Calculated properties

[DFT-PBEsol] tetragonal YSbO2F2 in No. 115: mean electron effective mass = 0.45 m_e
[SOGGA] orthorhombic KAu2 in No. 74: density of states within about 0.2 eV of the Fermi level = 0.237 states/eV per atom
[PBEsol+D3] rhombohedral ZnAlAsSe in No. 160, biaxially strained by -0.5% in the (0001) plane: energy relative to the unstrained cell = 0.527 meV/atom, mean in-plane stress, positive in tension = -0.758 GPa
[DFT-r2SCAN] AgHg2GaTe4 in I-42m, +2.4% biaxial strain in the (001) plane, other dimensions held (remark: without LO-TO splitting): highest zone-center phonon frequency = 179 cm-1
[DFT (LDA)] LaGa3Al in I4mm: density of states within about 0.2 eV of the Fermi level = 0.354 states/eV per atom
[r2SCAN+D3(BJ)-ATM] trigonal CdBeSSe in No. 156: theoretical smallest direct gap = 1.346 eV
[rVV10] Ge3Sn6C in R3m, at 6 GPa: density of states within about 0.2 eV of the Fermi level = 0.144 states/eV per atom
[r2SCAN+SOC] cubic Ti6IrSb in No. 200: density of states within about 0.4 eV of the Fermi level = 1.129 states/eV per atom, energy of mixing from Ti3Ir and Ti3Sb in the Pm-3n structure = 1.674 meV/atom
[DFT-r2SCAN] cubic NaLiS in No. 216: lattice constant a = 6.155 Å, density = 1.766 g/cm³, mean distance to the nearest neighbour = 2.665 Å
[TPSS] rhombohedral CdLaAg2 in No. 166: volume = 23.3 Å³/atom
[DFT-PBEsol] cubic VCu in No. 221: volume = 12.4 Å³/atom
[DFT-HSE06] trigonal In4P2BiSb in No. 156: bulk modulus = 50 GPa
[DFT-PBEsol] hexagonal MoNi3 in No. 194: density of states within about 0.2 eV of the Fermi level = 1.027 states/eV per atom, shear modulus (Hill average) = 102.3 GPa, Young's modulus (Hill average) = 270.7 GPa, elastic constant C11 = 413.5 GPa, elastic constant C12 = 211.2 GPa, elastic constant C13 = 148.0 GPa
[DFT-PBEsol] tetragonal PrIrSi in No. 129: theoretical band gap = 0.00 eV
[DFT-HSE06] triclinic La3LuS4TeSe in No. 1: theoretical band gap = 2.75 eV
[DFT-r2SCAN] cubic Cu3Ge (tricopper germanide) in No. 221: elastic constant C44 = 59.91 GPa, Poisson's ratio (Hill average) = 0.343, longitudinal speed of sound in a polycrystal = 4.872 km/s, transverse speed of sound in a polycrystal = 2.384 km/s, elastic Debye temperature = 344.3 K